First-principles data

crystal	system	method	remark	result
amorphous InGaZnO_x (In/Ga/Zn molar ratio 1/3/6)	Zn atom (bonded to 4 O at 1.91 to 1.99 Å), defect-free, melt-quenched sample 2	r²SCAN	such values missed their lab check; a learned potential made the glass	zinc-67 quadrupolar coupling C_Q -13.9 MHz; ηQ 0.84
amorphous InGaZnO4 of low density (4.75 g/cm³)	Zn atom (bonded to 4 O at 1.95 to 2.03 Å), defect-free, quenched sample 3	r²SCAN	such values missed their lab check; a learned potential made the glass	zinc-67 quadrupolar coupling C_Q 9.7 MHz; ηQ 0.32
amorphous InGaZnO_x (In/Ga/Zn molar ratio 1/1/2)	Zn atom (bonded to 4 O; 3.46 Å from the defect) at an O vacancy (charge 0; the missing O was bonded to 1 In, 1 Ga and 2 Zn; nearest metals Ga at 1.7 Å, Zn at 1.7 Å, In at 1.8 Å, Zn at 2.3 Å and In at 3.4 Å)	LAK on r2SCAN geometries	such values missed their lab check; a learned potential made the glass	zinc-67 quadrupolar coupling C_Q 30.3 MHz
amorphous In-Ga-Zn oxide (In:Ga:Zn = 5:1:6)	Zn atom (bonded to 4 O at 1.89 to 1.99 Å) (the higher in coupling of 2 such), defect-free, quenched sample 3	r²SCAN	such values missed their lab check; a learned potential made the glass	zinc-67 quadrupolar coupling C_Q 23.5 MHz; ηQ 0.82
amorphous In-Zn mixed oxide with a molar In-to-Zn ratio of 1:5	Zn atom (bonded to 4 O; 2.38 Å from the defect) at an O vacancy holding two H (charge +2; as one H on metal and a hydroxyl; the missing O was bonded to 1 In and 3 Zn; nearest metals Zn at 1.9 Å, Zn at 2.2 Å, In at 2.3 Å, Zn at 2.8 Å and Zn at 3.1 Å)	r²SCAN	such values missed their lab check; a learned potential made the glass	zinc-67 quadrupolar coupling C_Q 20.0 MHz; ηQ 0.57
amorphous InGaZnO_x (In/Ga/Zn molar ratio 3/1/1)	Zn atom (bonded to 4 O; 3.24 Å from the defect) at an O vacancy holding one H (charge +1; as H on metal; the missing O was bonded to 1 In and 3 Zn; nearest metals In at 2.0 Å, Zn at 2.1 Å, Zn at 2.2 Å, Zn at 2.7 Å and Zn at 3.2 Å)	r²SCAN	such values missed their lab check; a learned potential made the glass	zinc-67 quadrupolar coupling C_Q -17.3 MHz; ηQ 0.05
amorphous In-Zn mixed oxide with a molar In-to-Zn ratio of 1:1	Zn atom (bonded to 4 O at 1.91 to 2.06 Å), defect-free, melt-quenched sample 2	r²SCAN	such values missed their lab check; a learned potential made the glass	zinc-67 quadrupolar coupling C_Q -12.9 MHz; ηQ 0.75
amorphous In-Ga-Zn oxide (In:Ga:Zn = 5:1:3)	Zn atom (with a share of the trapped electrons; neighbours O at 1.88, 1.92, 1.98 and 2.06 Å; nearest metal In at 2.99 Å; 2.23 Å from the defect) at an O vacancy (charge 0; the missing O was bonded to 3 In and 1 Zn; nearest metals In at 1.7 Å, In at 1.9 Å, Zn at 2.2 Å, In at 2.7 Å and In at 3.5 Å)	LAK on r2SCAN geometries	such values missed their lab check; a learned potential made the glass	zinc-67 quadrupolar coupling C_Q 30.0 MHz; ηQ 0.67
amorphous In-Zn mixed oxide with a molar In-to-Zn ratio of 1:3	Zn atom (bonded to 4 O; 3.64 Å from the defect) at an O vacancy holding two H (charge 0; as two H on metals; the missing O was bonded to 1 In and 3 Zn; nearest metals Zn at 1.9 Å, Zn at 2.1 Å, Zn at 2.2 Å, In at 2.3 Å and Zn at 3.0 Å)	LAK on r2SCAN geometries	such values missed their lab check; a learned potential made the glass; the sign means little, as η is near 1	zinc-67 quadrupolar coupling C_Q 17.8 MHz
amorphous InGaZnO_x (In/Ga/Zn molar ratio 1/1/4)	Zn atom (bonded to 4 O at 1.94 to 2.13 Å), defect-free, melt-quenched sample 1	r²SCAN	such values missed their lab check; a learned potential made the glass	zinc-67 quadrupolar coupling C_Q 17.9 MHz; ηQ 0.38
amorphous InGaZnO_x (In/Ga/Zn molar ratio 4/2/3)	Zn atom (neighbours O at 1.94, 1.96 and 2.24 Å; H at 1.61 Å; nearest metal Zn at 2.57 Å; 1.61 Å from the defect) at interstitial H (charge -1; as H on metal; nearest metals Zn at 1.6 Å, Zn at 2.0 Å, Ga at 2.5 Å, In at 3.2 Å and In at 3.2 Å)	LAK on r2SCAN geometries	such values missed their lab check; a learned potential made the glass; usually not the lowest form at this charge	zinc-67 quadrupolar coupling C_Q 34.0 MHz; ηQ 0.64
amorphous InGaZnO_x (In/Ga/Zn molar ratio 1/3/2)	Zn atom (bonded to 4 O; 3.48 Å from the defect) (the higher in coupling of 2 such) at an O vacancy (charge 0; the missing O was bonded to 3 Ga; nearest metals Ga at 1.4 Å, Ga at 1.7 Å, Ga at 1.9 Å, Zn at 3.5 Å and Zn at 3.5 Å)	r²SCAN	such values missed their lab check; a learned potential made the glass	zinc-67 quadrupolar coupling C_Q 17.2 MHz; ηQ 0.58
amorphous Ga-Zn mixed oxide with a molar Ga-to-Zn ratio of 1:1	Zn atom (bonded to 4 O; 2.94 Å from the defect) at an O vacancy holding one H (charge +1; as H on metal; the missing O was bonded to 2 Ga and 2 Zn; nearest metals Ga at 1.8 Å, Zn at 2.0 Å, Ga at 2.5 Å, Zn at 2.7 Å and Zn at 2.9 Å)	r²SCAN	such values missed their lab check; a learned potential made the glass; the sign means little, as η is near 1	zinc-67 quadrupolar coupling C_Q -30.6 MHz; ηQ 0.90
amorphous InGaZnO_x (In/Ga/Zn molar ratio 2/1/2)	Zn atom (bonded to 5 O at 2.00 to 2.33 Å), defect-free, melt-quenched sample 4	LAK on r2SCAN geometries	such values missed their lab check; a learned potential made the glass	zinc-67 quadrupolar coupling C_Q -19.1 MHz